Computed values

SevenNet-0 (machine-learned potential) predicts that NaLiCuF6 (space group P312) has a formation energy from the elements of -1.91 eV atom⁻¹. PBEsol predicts that neutral interstitial Bi in Cu6BiO8 (space group Fm-3m, cubic) (30 atoms per supercell) has a N(E) within ~0.4 eV of EF of 0.673 states/eV per atom. HSE06 gives the (010) surface plane of Nb3B4 (space group Immm, orthorhombic) (d_slab = 6.6 Å) a workfunction of 4.48 eV. In the lab, Nb3B4 (Immm) shows a work function of 3.88 eV (extrapolated to 0 K from linear high-temperature dependence). TM predicts that an Au-for-In substitution in MgAgCuIn (space group F-43m, cubic) (on 1 of 8 sublattice sites) has a N(E) within ~0.4 eV of EF of 0.230 states/eV per atom. HSE06 predicts that Ho2SbO2 (space group I4/mmm, tetragonal) has a N(E) within ~0.2 eV of EF of 0.773 states/eV per atom, a degree of spin polarisation around EF of -86.74 % and a max. atomic spin moment ms of 3.832 μ_B. HSE06 gives the (100) surface plane of LaAu2Ag2 (space group I4/mmm, tetragonal) (d_slab = 4.0 Å) a workfunction of 3.97 eV. r2SCAN gives TiNb2WC2 (space group Pm, monoclinic) a lattice parameter a of 4.869 Å, a unit cell dimension b of 3.071 Å and a lattice constant c of 10.68 Å. LDA gives Ba2ZnAl7 (space group P-4m2, tetragonal) a N(E) within ~0.4 eV of EF of 0.312 states/eV per atom. PBEsol gives Sc5Pd4Au (space group P4/mmm, tetragonal) a formation energy from the elements of -0.88 eV atom⁻¹. LDA predicts that the (100) surface plane of BiMnSe3 (space group P2_1/m, monoclinic) (d_slab = 12.0 Å) (remark: doubtful: it includes the strain energy of another functional's geometry) has a γ_surf of 0.47 J/m2. vdW-DF-C09 gives CaPbMoO5 (space group Imm2) an alloy formation enthalpy from the I4mm parent compounds Pb2MoO5 and Ca2MoO5 of 2.332 meV atom⁻¹. optB88-vdW gives Rh substituting for Ti in rock-salt TiN (space group Fm-3m) (1 in 16) a N(E) within ~0.4 eV of EF of 0.496 states/eV per atom.